Ca3F2Sn (No. 63) by r²SCAN -> band gap pressure coefficient 30.6 meV/GPa, calculated V(dE_g/dV) -1.37 eV, calculated derivative of the smallest direct gap with respect to ln V -1.37 eV, inverse volume compressibility 44.8 GPa
double perovskite O6ScSr2Ta (No. 14) by r²SCAN -> band gap pressure coefficient 17.6 meV/GPa, calculated V(dE_g/dV) -2.89 eV, calculated derivative of the smallest direct gap with respect to ln V -3.01 eV, inverse volume compressibility 165 GPa
Sc2Te3 (scandium sesquitelluride) (No. 163) by r²SCAN+rVV10 -> band gap pressure coefficient -77.4 meV/GPa, calculated V(dE_g/dV) 3.25 eV, calculated derivative of the smallest direct gap with respect to ln V 3.31 eV, inverse volume compressibility 42.0 GPa
YCrTeO6 (P-31c) by r²SCAN+U -> band gap pressure coefficient 20.7 meV/GPa, calculated V(dE_g/dV) -3.25 eV, calculated derivative of the smallest direct gap with respect to ln V -1.62 eV, slope of ln(magnetic moment) vs. ln(volume) 0.12, inverse volume compressibility 157 GPa
Ir2NbSb2Y (No. 31) by r²SCAN -> band gap pressure coefficient -2.7 meV/GPa, calculated V(dE_g/dV) 0.38 eV, calculated derivative of the smallest direct gap with respect to ln V 0.35 eV, inverse volume compressibility 142 GPa
MnN2Sr (No. 14) by r²SCAN -> band gap pressure coefficient 35.0 meV/GPa, calculated V(dE_g/dV) -3.11 eV, calculated derivative of the smallest direct gap with respect to ln V 1.12 eV, slope of ln(magnetic moment) vs. ln(volume) 0.92, inverse volume compressibility 88.9 GPa
GeS4Sr2 (No. 40) by r²SCAN+rVV10 -> band gap pressure coefficient -10.5 meV/GPa, calculated V(dE_g/dV) 0.41 eV, calculated derivative of the smallest direct gap with respect to ln V 0.41 eV, inverse volume compressibility 39.0 GPa
Mn(H2PO4)2·4H2O (P-1) by r²SCAN+U+rVV10 -> band gap pressure coefficient 1.9 meV/GPa, calculated V(dE_g/dV) -0.06 eV, calculated derivative of the smallest direct gap with respect to ln V 0.04 eV, slope of ln(magnetic moment) vs. ln(volume) 0.00, inverse volume compressibility 32.8 GPa
Br2O11Te4Zr2 (No. 2) by r²SCAN+rVV10 -> band gap pressure coefficient -44.8 meV/GPa, calculated V(dE_g/dV) 1.34 eV, calculated derivative of the smallest direct gap with respect to ln V 1.65 eV, inverse volume compressibility 29.8 GPa
ordered Mg0.25Cd0.75S (No. 215) by r²SCAN+rVV10 -> band gap pressure coefficient 48.0 meV/GPa, calculated V(dE_g/dV) -3.00 eV, calculated derivative of the smallest direct gap with respect to ln V -3.00 eV, inverse volume compressibility 62.4 GPa
MgO16P4Sn2Sr2Zn2 (No. 1) by r²SCAN -> band gap pressure coefficient -90.4 meV/GPa, calculated V(dE_g/dV) 4.18 eV, calculated derivative of the smallest direct gap with respect to ln V 3.81 eV, inverse volume compressibility 46.2 GPa
Br2CuO2Sr2 (No. 139) by r²SCAN+rVV10 -> band gap pressure coefficient 9.1 meV/GPa, calculated V(dE_g/dV) -0.28 eV, calculated derivative of the smallest direct gap with respect to ln V 0.60 eV, slope of ln(magnetic moment) vs. ln(volume) 0.02, inverse volume compressibility 30.4 GPa